compound, symmetry, system, method, remark, result
(0001)-oriented β-Si₃N₄ with surface concentrations of 6.0 × 10¹⁴ NH₂/cm² and 6.0 × 10¹⁴ NH/cm², -, "surface N atom (bonded to 2 Si, and to Zr of the adsorbate; 1.4 Å below the adsorbate-free surface's top heavy atom) beside the adsorbed product of the step N-H* + ZrCl4 → N-ZrCl3* + HCl, adsorbate coverage of 0.67 per nm²", r2SCAN on r2SCAN+rVV10 geometries, the product may have lower forms, "net Bader charge of the nitrogen atom in the ground state -2.11 e; QTAIM charge of N in the presence of the core hole, including the hole's charge -1.62 e"
Σ5 (310)[001] symmetric tilt grain boundary in diamond-cubic Ge, -, -, HSE06 hybrid DFT, not checked against measurements, work of separation (W_sep) 1.97 J/m^2
[Co(NH₃)₄(H₂O)₂]³⁺ + NH₃ ⇌ [Co(NH₃)₅(H₂O)]³⁺ + H₂O in water, -, -, LC-ωPBE-D3(BJ)/SMD//B3LYP-D4 with no outer waters, the same calculation in ωB97M-V/SMD missed its lab check; the method's mean absolute error on like measurements is 8.8 log units, log10 K_assoc at T = 25 °C 10.0
"surface reaction CH₂N_ads → HCN_ads + H_ads on NiSi(111), Ni/Si termination", -, -, rev-vdW-DF2, this method missed its lab check, forward activation barrier from the adsorbed reactant 1.41 eV
amorphous InGaZnO4, -, "Zn atom (bonded to 4 O; 2.82 Å from the defect) at interstitial H (charge -1; as a hydroxyl; nearest metals Zn at 2.5 Å, Ga at 2.7 Å, Zn at 2.7 Å, In at 2.8 Å and Zn at 2.8 Å)", HSE06 on r2SCAN geometries, "such values missed their lab check; a learned potential made the glass; metals trap two of the electrons, and in HSE06 such forms are almost never as stable as charge +1; includes a lasting rearrangement of the glass", ⁶⁷Zn quadrupolar coupling constant C_Q 17.5 MHz
SiCl₂N(CH₃)₂* → N(CH₃)₂* + SiCl₂* on Si-terminated C54-TiSi₂(111), -, -, harmonic transition-state theory on rev-vdW-DF2, this method missed its lab check on barriers, "log10 of the forward rate coefficient in s⁻¹ at 200 °C 6.7; log10 of the forward rate coefficient in s⁻¹ at 300 °C 8.0; log10 of the forward rate coefficient in s⁻¹ at 400 °C 8.9; common logarithm of the rate constant of the back reaction in s⁻¹ per site, at 300 °C and unit coverages 10.6"
La_Zn substitutional defect at the 180° DW on (213̄0) in wz-ZnO, -, "kinked IDB*, kink spacing 2½ cells, migrating by kink motion, charge state +1, one defect per 89 Å² of wall", r2SCAN+rVV10, "not checked against measurements; uncorrected for its images' field, which can attract the wall", "energy barrier for the DW to step through the point defect, easy direction of motion 0.226 eV; harder-direction activation barrier for a domain-wall step across the defect 0.238 eV; highest overall energy barrier for domain-wall motion past the defect in the easier direction 0.600 eV; overall activation energy for the domain wall to cross the defect, harder direction 0.629 eV"
"HfO₂(1̄11) (monoclinic, fluorinated surface, 18.3 F/nm²)", -, "ligand transfer F* + BCl3 → Cl* + BFCl2, which hands Cl to a top Hf atom (originally bonded to 5 F and 3 O; already with 2 Cl in place of as many F; already 2.8 Å from its original site), A = 1.31 nm² per surface cell", HSE06-D3(BJ)//r2SCAN+rVV10, "r2SCAN+rVV10 missed its lab check on barriers; a higher saddle may lie on the way; other bonds change too; the starting surface has a lower form; the surface is metastable, as it has a lower form", "activation energy from the adsorbed state 0.20 eV; E_a,overall (largest rise from any state to a later one, incl. desorption) 1.03 eV"
tungsten, "Pm3̄n, No. 223", interstitial copper diffusion, RPBE on r2SCAN geometries, not checked against measurements; activation energies built on it missed their lab check, 3D migration barrier 0.53 eV
iron cluster (n = 2) on a monolayer MoS₂ support, -, -, r2SCAN+rVV10, "this method missed its lab check; reactions weren't searched for, so a lower one may exist", energy of the surface-bond-breaking configuration relative to the lowest-energy intact configuration -1.33 eV
(101) surface of α-cristobalite SiO₂ with a single-silanol density of 4.9 nm⁻², -, "F atom (bonded to B; F-B 1.37 Å; one of 2 alike) of intact adsorbed BF3, adsorbate coverage of 0.61 per nm²", PBEsol ΔSCF on r2SCAN+rVV10 geometries, "its lab check passed, but had no case like this", "F 1s core ionization energy (relative to the vacuum level of the surface with no adsorbate, calibrated using one experimental peak) 692.27 eV"
gaseous Zn(OtBu)2⁺, -, "doublet, cation of: bis(tert-butoxo)zinc", ωB97X-D3(BJ), -, shortest Zn–O bond length (central atom to ligand) 1.743 Å; longest centre–ligand distance r_max(Zn–O) 1.883 Å; ∠O–Zn–O 173 degrees
a-In-Ga-O (cation ratio In:Ga = 3:1), -, "108 O atoms, quenched sample no. 1, free of defects", r2SCAN with semicore states, such values missed their lab check; a learned potential made the glass, ¹⁷O C_Q magnitude averaged over all sites 3.40 MHz; ⟨abs(C_Q)⟩ of ¹⁷O over the 49 sites with 3 metal–O bonds each 4.68 MHz; ⟨abs(C_Q)⟩ of ¹⁷O over the 59 sites with 4 metal–O bonds each 2.34 MHz
isolated Mo atom on a single MoTe₂ layer, -, -, r2SCAN+rVV10, functionals disagree on its spin, adatom–Te bond length (shortest) at the lowest-barrier diffusion transition state 2.92 Å; vertical distance above the clean surface's outermost atom at the saddle of the minimum-barrier hop 2.30 Å; QTAIM (Bader) charge at the saddle point of the lowest-barrier hop 0.29 e; magnitude of the Hirshfeld atomic spin population N↑ − N↓ of the adatom at the easiest hop's saddle point 5.00 Bohr magnetons
"InP(100)-(2×2), ending in P dimers with one H each", -, "etch step *PH + HI(g) → I (on 1 P) + *PH-H (HI splitting its H-I bond), A = 1.39 nm² per surface cell", HSE06-D3(BJ)//r2SCAN+rVV10, not checked against measurements, adsorption energy of the unreacted molecule (negative = exothermic) -0.43 eV; reaction energy with the separated reactants as the zero of energy 0.54 eV
"native oxide of molybdenum, modeled as amorphous MoO₃ with 4.1 OH per nm²", -, "RuO4 adsorbed, slab cell with a surface area of 1.46 nm²", rev-vdW-DF2//r2SCAN+rVV10, not checked against measurements; one patch of a glass that a learned potential made, "molecular E_ads, negative for exothermic adsorption -0.35 eV"